Computed values

single W adatom on W(110) at +1.5% biaxial strain; PBEsol (remark: not checked against measurements); lowest hopping diffusion barrier 0.982 eV
isolated W adatom on Cu(100) under 3% biaxial tensile strain; r²SCAN+rVV10 (remark: not checked against measurements; the adatom is metastable, as it's lower once it enters or rearranges the surface; functionals disagree on its spin); lowest hopping diffusion barrier 0.734 eV; exchange diffusion barrier with a surface atom 0.332 eV
single Ir atom adsorbed on TiN(111) with a complete O overlayer at the bulk-continuation N sites; RPBE (remark: the same calculation in r2SCAN+rVV10 missed its lab check on barriers; the adatom is metastable, as it's lower once it enters or rearranges the surface; it may sink or react before it hops; an idealized termination); lowest hopping diffusion barrier 0.696 eV
single Ru adatom on the Mo(110) surface alloy with 25 at.% Zn in the outermost layer; PBEsol (remark: not checked against measurements; the added element's arrangement is assumed); lowest hopping diffusion barrier 1.225 eV; exchange diffusion barrier with a surface atom 0.909 eV